DFT results

Within rVV10, Cs2SnBr2Cl2I2 (Fmmm) (remark: doubtful: it includes the strain energy of another functional's geometry) is found to have an enthalpy of mixing ΔH_mix from the I4/mmm end members Cs2SnBr4I2 and Cs2SnCl4I2 of 4.172 meV per atom.